{"compound": "orthorhombic BaCu2S2", "method": "HSE06+D3", "theoretical minimum direct band gap [eV]": 1.98, "theoretical E_g (with SOC) [eV]": 1.98, "ρ [g/cc]": 5.94, "energy relative to competing phases [meV/atom]": -47, "measured": "band gap = 2.3 eV (α)"}
{"compound": "Mn16O31F", "space_group": "Fmm2", "method": "r2SCAN+U", "remark": "the magnetic order is undecided", "maximum local magnetic moment [Bohr magnetons]": 2.67, "magnetic polarization J [T]": 0.01, "magnitude of the spin polarisation P at the Fermi energy [%]": 18, "energy gain of the FM state over the most stable alternative spin configuration [meV per magnetic atom]": -15}
{"compound": "Y2HfO5", "space_group": "Cmcm", "method": "DFT-r2SCAN", "theoretical band gap E_g [eV]": 4.8}
{"compound": "Ca2Cd2Te3Se", "space_group": "C2", "method": "DFT-HSE06", "theoretical minimum direct band gap [eV]": 2.68, "theoretical E_g (with SOC) [eV]": 2.49}